First-principles data

At the RPBE//rev-vdW-DF2 level, CC(O)O* → CO2* + C* on O/Ru(10-15) (O precoverage = 14.8 nm⁻²) (1.35 nm² cell) (remark: the layer rearranges into a higher form than its reference, and a lower one may exist; the search may have missed a lower arrangement of the layer; it binds differently on the clean surface) shows a change in transition-state energy from the clean surface, with both energies relative to the gas of 3.26 eV.